First-principles data

A defect pair of a boron-on-silicon substitution and a phosphorus-on-silicon substitution in α-quartz SiO<sub>2</sub> (spin state with total moment 1 μB for defect charge -1 and 0 μB for defect charge -2, metastable form of the defect at charge -2) was studied in DD-r2SCAN (remark: one charge is never the lowest (negative U); the pair isn't bound at some charges; such values missed their lab check), where its vertical photoionisation energy for electron release from charge state -2 equals 4.83 eV and its vertical emission energy for radiative hole capture at charge state -2 equals 5.75 eV.
Copper at an interstitial site in monoclinic HfO<sub>2</sub> (No. 14) (+1 charge state, excluding phonon scattering by free carriers, isotropic average) was studied in HSE06 (partly with r2SCAN force constants) + T-matrix and Boltzmann transport (remark: the same calculation in r2SCAN missed its lab check on dopants that give free carriers; the defect's scattering is probably a little low; the host's anharmonic force constants fit less well than usual; rough, as an atom is too loosely held to be harmonic), where its 300 K lattice thermal conductivity at a defect density of 1E17 cm-3 equals 13.1 W/mK, its phonon heat conductivity for 1 × 10¹⁸ defects per cubic centimetre at room temperature equals 13.0 W/mK, its phonon contribution to the thermal conductivity at room temperature with 1 × 10¹⁹ defects per cm³ equals 12.8 W/mK, its phononic thermal conductivity at room temperature with 1 × 10²⁰ defects per cubic centimeter equals 11.2 W/mK and its lattice thermal conductivity (LTC) with 1 × 10^21 defects/cm^3 at room temperature equals 6.61 W/mK.